Simulation summary

Task: estimate the r2SCAN result for Te-doped Si3Ge (P-4m2, 0.521% of Si sites substituted, 1.9×10²⁰ cm⁻³) (ordered alloy, periodic array of neutral dopants, site beside 2 Si and 2 Ge, at the undoped r2SCAN lattice, a competing form, moved to the site beside 4 Si, site symmetry -42m) (remark: not checked against measurements).
Answer: ΔE with respect to the energetically preferred structure of site symmetry mm2 0.24 eV, mean radius R_1 of the first coordination shell of Te 2.662 Å and distance of Te from the ideal lattice position 0.00 Å

Q: What does PBEsol ΔSCF on r2SCAN geometries give for Ag on Zn's site in zinc-blende ZnSe (space group F-43m) (charge -1, atom: Zn with 4 Se at 2.40 to 2.47 Å, 4.0 Å from the defect) (remark: such values missed their lab check, which had only other elements)?
A: The Zn 2p core-level shift (CLS) referenced to the ideal bulk crystal is -0.39 eV.

Q: What does r2SCAN+rVV10//rev-vdW-DF2 give for the reaction Hf(NH2)Cp2Cl* → HfCp2(NH)Cl* + H* on Hf/N-terminated HfN(100) (remark: this method puts whole depositions too far uphill)?
A: The reaction energy for separately adsorbed reactants and products is -0.06 eV.

Task: estimate the PBEsol ΔSCF on r2SCAN+rVV10 geometries result for a surface Hf atom (bonded to 6 O; 0.8 Å below the adsorbate-free surface's top heavy atom) beside intact adsorbed C2H4 on bare monoclinic HfO2(001) (coverage 0.95 per nm²) (remark: its lab check passed, but had no case like this; the surface is metastable, as it has a lower form; a bond of the surface opens; less sure for a transition metal in a compound).
Answer: hafnium 4f7/2 core-electron binding energy shift (ΔCEBE) from the same level in the substrate 0.06 eV

Q: What does PBEsol on rescaled r2SCAN geometries give for an unsupported nanowire of diameter 0.47 nm with its axis along [10-10], made of Ni2Al3 (space group P-3m1) (9 atoms per repeat, as Al5Ni4, 300 K, current along the wire) (remark: not checked against measurements; partly reconstructed from the ideal cut; functionals differ widely on its moments; its moments gain little, and may vanish with more k-points)?
A: The conductance in the ballistic limit (Fermi energy shifted by -0.2 eV) is 2.06 G₀, the conductance in the ballistic limit (Fermi energy shifted by -0.1 eV) is 2.67 G₀, the conductance in the ballistic limit (Fermi energy shifted by +0.1 eV) is 2.36 G₀ and the conductance in the ballistic limit (Fermi energy shifted by +0.2 eV) is 2.08 G₀.

Task: estimate the HSE06 result for the vacancy-Cl pair (V_Si–Cl_C) in 4H-SiC (space group P63mc) (in its lowest form at each charge) (remark: not checked against measurements).
Answer: formation energy change ΔE_form of the defect in charge state 0 for a -1.5% hydrostatic change in cell volume 162 meV, formation energy change ΔE_form of the defect in charge state 0 for a +1.5% hydrostatic change in cell volume -173 meV, ΔE_form (-2% biaxial strain, (001) plane, q = 0) 258 meV, ΔE_form (+2% biaxial strain, (001) plane, q = 0) -405 meV, ΔE_form (-1% strain, uniaxial stress ∥ [100], q = 0, most stable orientation) 43 meV and ΔE_form (+1% strain, uniaxial stress ∥ [100], q = 0, most stable orientation) -98 meV

Task: estimate the rev-vdW-DF2 result for the barrier-top configuration for F diffusion into stepped Rh(211) (the most weakly bound atom of an adsorbed layer of 5.6 F atoms/nm² (4 per cell), with the others left on the surface, between its most stable site up to 2.15 Å deep and that 2.15 to 4.3 Å deep) (remark: the saddle leads to a state with a displaced host atom).
Answer: Δr_max of the host atoms (due to all F in the cell) 1.15 Å and host-lattice strain energy per cell due to all F atoms 3.79 eV

Q: What does PBE0-D3(BJ)//ωB97X-D3(BJ) give for the gas-phase dissociative ionization e⁻ + Sc(NHMe)3 → Sc(NHMe)2 + NHMe⁺ (rearranged) + 2 e⁻ (remark: not checked against measurements)?
A: The E_th (thermochemical, 0 K) is 9.94 eV.

Q: What does HSE06 give for an Ir atom occupying an Al lattice site (Ir_Al) in α-Al2O3 (charge -3, spin 1/2, about C1 symmetry, nucleus: Al with 3 O at 1.79 to 1.81 Å, 2.34 Å from the atom with the most spin) (remark: this charge is never the stable one; the isotropic part lacks core polarization)?
A: The isotropic ²⁷Al HFCC is -12.3 MHz and the ²⁷Al anisotropic hyperfine constant b (A∥ = a + 2b) is 0.48 MHz.

Task: estimate the r2SCAN+rVV10 result for a C atom (bonded to H and 2 C, and to Ta of the surface; C-C 1.39 to 1.52 Å, C-surface Ta 2.47 Å) of intact adsorbed Ru(EtCp)2 on TaN(100) (cubic, clean, distorted) (coverage 0.65 per nm²) (remark: the thin slab distorts; the surface is metastable, as it has a lower form; a lower magnetic state wasn't used; partly dissociated, with a bond stretched by over 18%; a bond of the surface opens).
Answer: C-H bond distance 1.09 Å and vertical distance above the highest heavy atom of the adsorbate-free surface 1.6 Å

Task: estimate the HSE06-D3(BJ) on r2SCAN+rVV10 geometries result for parallel bilayer GaS sliding from the AbbA BccB to the AbbA CaaC configuration (at -2% biaxial strain, sites lettered from the bottom, anions in capitals) (remark: not checked against measurements).
Answer: change in the vacuum-to-vacuum electric potential difference, top minus bottom 19.1 mV and switchable P_2D (half the absolute change in vertical dipole per area) 0.084 pC/m

Q: What does RPBE at r2SCAN's lattice give for the N-Ge pair (N_C–Ge_C) in diamond (C) (charge -1, Cs symmetry)?
A: The ⟨d(N–C)⟩ over 2 C neighbors of the defect N is 1.378 Å.

Task: estimate the PBEsol on HSE06 geometries result for Li on Al's site next to Y on Al's site in wurtzite AlN (space group P63mc) (charge -1, spin 1/2, about Cs symmetry, nucleus: Al with 4 N at 1.87 to 1.90 Å, 3.09 Å from the atom with the most spin) (remark: the isotropic part lacks core polarization).
Answer: isotropic ²⁷Al HFCC 3.58 MHz and ²⁷Al anisotropic hyperfine constant b (A∥ = a + 2b) 0.38 MHz

Q: What does r2SCAN+rVV10 give for the reaction B-O + H2 → B-H + H-O of one molecule with one B-O bond in BSG oxide with a 4:15 B-to-Si atomic ratio (simulation cell Si30B8O72) (at one 1.37 Å bond picked for a low transition state, with the attacked B bonded to 3 O, and the leaving O to 1 B and 1 Si at an angle of 124° to the bond) (remark: not checked against measurements; the glass is a bond-switching model)?
A: The ΔE(free molecule + empty glass → pre-reaction complex) is -0.07 eV.

Task: estimate the HISS result for an H interstitial near the SiO2/GaN(1-100) interface (5.3 Å into the GaN from interface 1, bonded to 1 N at charge +1, bonded to 3 Ga at charge -1) (remark: one site in one model; its depth differs with its charge; the same calculation in HSE06 missed its lab check).
Answer: E(+1/-1) − E_V, with E_V of GaN 3.25 eV

Q: What does r2SCAN molecular dynamics give for one impact of a neutral 35 eV Ar atom on bare Ru(0001) (incident along the normal, on a line that passes 0.77 Å from Ru at the top and 1.30 Å from Ru 2.0 Å below the top, slab at 0 K, depths below the host's highest atom, negative above it) (remark: one trajectory, not a mean)?
A: The E_kin,slab(t = 129.3 fs) is 5.20 eV.